First-principles data

formula; system; method; remark; stable charge across the gap of Si [e]
SiO2 on a Si(001) substrate; Si dangling bond (backed by three Si, a model of the Pb1 centre) with added SH near the interface, z = 0.7 Å into Si, with z = 0 at interface 2; r2SCAN meta-GGA; "one site in one model; shallow levels aren't counted; a lower structure may be missing"; 0.00